Calculated properties

Compound & Space group & System & Functional & E_strain [meV/atom] & Shear stress τ [GPa] \\
\hline
Au₃Cu & Pm3̄m & +2.4% [110]/[001] shear strain & DFT-r2SCAN & 0.777 & 0.738 \\